Calculated properties

A C atom (bonded to 3 H and C; one of 2 alike) of intact adsorbed AlMe2(OiPr) on α-cristobalite SiO2(101) surface with 2.4 OSi(CH3)3 and 2.4 OH groups per nm² (adsorption density 0.61 nm⁻²) was studied in r2SCAN+rVV10 (remark: one of several forms of this termination), where its bond length d(C-H) equals 1.09 Å, its bond length d(C-C) equals 1.52 Å and its height h above the top non-H atom of the adsorbate-free slab equals 1.3 Å.
N on O's site in amorphous In-Zn oxide (In:Zn = 1:5) (at an O site originally bonded to Zn at 1.90 Å, Zn at 1.91 Å, Zn at 1.92 Å, In at 2.30 Å, Fermi level at the conduction band minimum, against ½N2 and ½O2) was studied in HSE06 (relaxed in HSE06) (remark: a learned potential made the glass; not checked against measurements, and a related check on crystals missed; one site in one model; may include the glass's own relaxation), where its formation energy at charge +1 equals 5.73 eV and its formation energy at charge -1 equals 3.95 eV.